Calculated properties

Task: estimate the DFT-PBEsol result for Be2Pt3La (space group No. 191).
Answer: net moment 0.0 μB per atom

Task: estimate the DFT (r2SCAN) result for BeMn2B2 (space group No. 127).
Answer: density 6.10 g/cm³, cohesive energy 4.93 eV/atom and states at Fermi level 0.042 per eV per atom

Task: estimate the r2SCAN+rVV10 result for LiH5TeO6 (space group No. 1).
Answer: energy of formation -1.2 eV per atom

Task: estimate the r2SCAN+U result for CoKIO6 (space group No. 74).
Answer: energy of formation -0.8 eV per atom

Q: What does r2SCAN+U give for CoLi2O3 (space group No. 12)?
A: The energy of formation is -1.6 eV per atom.

Q: What does DFT-PBEsol give for RuNbAs (space group No. 189)?
A: The net moment is 0.0 μB per atom.

Q: What does DD-r2SCANH with spin-orbit coupling give for As2O3 (space group Fdd2)?
A: The excess of the least direct gap over the band gap by DD-r2SCANH is 0.05 eV.

Task: estimate the r2SCAN+rVV10 result for UCu2Cl6 (space group No. 189).
Answer: energy of formation -1.4 eV per atom